DFT results

According to B3LYP-D4/C-PCM with 12 explicit outer waters, the aqueous [Pd(SO₄)₂(H₂O)₂]²⁻ ion (square planar, singlet, ligand bound by 2 sulfuryl O; ligand, in any protonation state: sulfate) has a mean bond length from Pd to the ligand's sulfuryl O of 2.026 Å, a Pd–water bond distance (avg.) of 2.052 Å, a number of hydrogen bonds donated to outer-sphere water molecules of 2 and a H-bond count with outer waters (solute as acceptor) of 9.